DFT results

Within r²SCAN, monoclinic Y<sub>3</sub>Hg<sub>4</sub>Al<sub>2</sub> (C2/m, No. 12) is found to have a density of states within about 0.2 eV of the Fermi level of 0.501 states/eV per atom.

hexagonal FeNiSb (P-62m, No. 189) was studied in TPSS (remark: not the ground state), where its density of states within about 0.2 eV of the Fermi level equals 0.704 states/eV per atom, its spin polarisation near the Fermi level equals -50.97 % and its largest spin moment on one atom equals 2.256 μB.

Within PBEsol, cubic V<sub>2</sub>Ir (Fd-3m, No. 227) is found to have a density of states within about 0.2 eV of the Fermi level of 0.490 states/eV per atom.

NbAlF3 (Pm-3m) (on the lattice of NbGaF3) was studied in PBEsol, where its density of states within about 0.2 eV of the Fermi level equals 1.175 states/eV per atom.

VNiSi (P63/mmc) was studied in HSE06, where its density of states within about 0.2 eV of the Fermi level equals 0.466 states/eV per atom, its shear modulus (Hill average) equals 79.74 GPa, its Young's modulus (Hill average) equals 214.1 GPa, its energy relative to the Pnma structure equals 96.06 meV/atom, its Poisson's ratio (Hill average) equals 0.342 and its longitudinal speed of sound in a polycrystal equals 7.142 km/s.

tetragonal Mg<sub>3</sub>PtAu<sub>2</sub> (P4/mmm, No. 123) was studied in LDA, where its density of states within about 0.2 eV of the Fermi level equals 0.316 states/eV per atom, its shear modulus (Hill average) equals 44.55 GPa, its Young's modulus (Hill average) equals 118.6 GPa, its elastic constant C11 equals 141.9 GPa, its elastic constant C12 equals 106.0 GPa and its elastic constant C13 equals 104.2 GPa.

orthorhombic TiPt<sub>3</sub> (Pmmn, No. 59) was studied in MS0, where its density of states within about 0.2 eV of the Fermi level equals 0.421 states/eV per atom.

Within PBEsol, tetragonal Ti<sub>5</sub>MoSi<sub>2</sub> (P-4m2, No. 115) is found to have a density of states within about 0.2 eV of the Fermi level of 1.374 states/eV per atom.

orthorhombic FeIr<sub>2</sub>Co (Pmmn, No. 59) (+2% biaxial strain in the (001) plane) was studied in PBEsol, where its density of states within about 0.2 eV of the Fermi level equals 1.249 states/eV per atom, its spin polarisation near the Fermi level equals 25.33 %, its largest spin moment on one atom equals 2.077 μB, its energy relative to the unstrained cell equals 16.52 meV/atom and its mean in-plane stress, positive in tension equals 10.56 GPa.

Within HSE06, MgLa3N (Pmmm) (-2% biaxial strain in the (010) plane) is found to have a density of states within about 0.2 eV of the Fermi level of 0.831 states/eV per atom, an energy relative to the unstrained cell of 5.121 meV/atom and a mean in-plane stress, positive in tension of -1.407 GPa.

HfZrTiTe6 (Cm) (-1% uniaxial strain along [010]) was studied in v2-sregTM, where its density of states within about 0.2 eV of the Fermi level equals 0.315 states/eV per atom.

orthorhombic ZnIn<sub>5</sub> (Cmmm, No. 65) was studied in PBEsol, where its density of states within about 0.2 eV of the Fermi level equals 0.433 states/eV per atom.

monoclinic RuAgCu<sub>2</sub> (P2/m, No. 10) was studied in PBEsol, where its density of states within about 0.2 eV of the Fermi level equals 0.450 states/eV per atom and its mean Fermi velocity equals 4.929 10⁵ m/s.

tetragonal LuLi<sub>4</sub> (I4/m, No. 87) was studied in r2SCAN+rVV10, where its density of states within about 0.2 eV of the Fermi level equals 0.581 states/eV per atom.

tetragonal WIrNi<sub>2</sub>Ge<sub>2</sub> (P4mm, No. 99) was studied in HSE06, where its density of states within about 0.2 eV of the Fermi level equals 0.478 states/eV per atom.

Within HSE12s, Ni2Co3Pd2 (C2/m) is found to have a density of states within about 0.2 eV of the Fermi level of 0.307 states/eV per atom, a spin polarisation near the Fermi level of -35.73 % and a largest spin moment on one atom of 2.556 μB.

orthorhombic Co<sub>2</sub>Pt<sub>2</sub>Ni (Imm2, No. 44) (-2.25% biaxial strain in the (001) plane) was studied in r²SCAN, where its density of states within about 0.2 eV of the Fermi level equals 0.885 states/eV per atom, its spin polarisation near the Fermi level equals -66.89 % and its largest spin moment on one atom equals 2.015 μB.

trigonal SrCu<sub>2</sub>GeSb<sub>2</sub> (P-3m1, No. 164) (+1% biaxial strain in the (0001) plane) was studied in r²SCAN, where its density of states within about 0.2 eV of the Fermi level equals 0.107 states/eV per atom, its energy relative to the unstrained cell equals 1.518 meV/atom and its mean in-plane stress, positive in tension equals 1.046 GPa.

orthorhombic MnCoPt<sub>6</sub>Ni (Fmm2, No. 42) was studied in r²SCAN, where its density of states within about 0.2 eV of the Fermi level equals 0.710 states/eV per atom, its spin polarisation near the Fermi level equals -12.19 % and its largest spin moment on one atom equals 3.918 μB.

Mo2In2C (P63/mmc) was studied in r²SCAN, where its density of states within about 0.2 eV of the Fermi level equals 0.432 states/eV per atom.

tetragonal MgAg<sub>5</sub>Al<sub>4</sub> (P4/mmm, No. 123) (on the lattice of MgPd5Al4) was studied in r²SCAN, where its density of states within about 0.2 eV of the Fermi level equals 0.209 states/eV per atom.

Sn2SSe3 (P3m1) (on the lattice of Mo2SSe3) was studied in r2SCAN+D3(BJ), where its density of states within about 0.2 eV of the Fermi level equals 0.502 states/eV per atom, its elastic constant C11 equals 96.35 GPa, its elastic constant C12 equals 34.73 GPa, its elastic constant C13 equals 78.76 GPa, its elastic constant C33 equals 88.93 GPa and its elastic constant C44 equals 3.18 GPa.

Within PBEsol, orthorhombic BaCo<sub>3</sub>O<sub>4</sub> (Cmmm, No. 65) is found to have a density of states within about 0.2 eV of the Fermi level of 0.954 states/eV per atom, a spin polarisation near the Fermi level of -79.24 % and a largest spin moment on one atom of 1.395 μB.

tetragonal MgHfZn (P4/nmm, No. 129) was studied in TM, where its density of states within about 0.2 eV of the Fermi level equals 0.516 states/eV per atom.

Within HSE06+D3(BJ), monoclinic Hf<sub>2</sub>TiTe<sub>6</sub> (C2/m, No. 12) is found to have a density of states within about 0.2 eV of the Fermi level of 0.172 states/eV per atom.

Within rev-vdW-DF2, monoclinic ClI (P2<sub>1</sub>/c, No. 14) is found to have a density of states within about 0.2 eV of the Fermi level of 0.549 states/eV per atom.

orthorhombic IrMoO<sub>5</sub> (Amm2, No. 38) (at 2 GPa) was studied in MS1, where its density of states within about 0.2 eV of the Fermi level equals 0.241 states/eV per atom.

tetragonal Mg<sub>2</sub>PdAl (P4/mmm, No. 123) was studied in PBEsol+SOC, where its density of states within about 0.2 eV of the Fermi level equals 0.346 states/eV per atom.

Within OFR2, Hf2V3Rh (R-3m) (+1% biaxial strain in the (0001) plane, other dimensions held) is found to have a density of states within about 0.2 eV of the Fermi level of 0.600 states/eV per atom.

Within PBEsol+SOC, tetragonal RuPt<sub>6</sub>Ni (P4/mmm, No. 123) is found to have a density of states within about 0.2 eV of the Fermi level of 1.497 states/eV per atom, a largest spin moment on one atom of 0.310 μB and a largest orbital moment on one atom, in size of 0.024 μB.

tetragonal Mn<sub>3</sub>FeAl<sub>4</sub> (P4/mmm, No. 123) (-4.5% uniaxial strain along [001], other dimensions held) was studied in MGGAC, where its density of states within about 0.2 eV of the Fermi level equals 0.671 states/eV per atom, its spin polarisation near the Fermi level equals -31.16 % and its largest spin moment on one atom equals 2.987 μB.

cubic NiH<sub>3</sub> (Pm-3m, No. 221) was studied in PBEsol+SOC, where its density of states within about 0.2 eV of the Fermi level equals 0.215 states/eV per atom.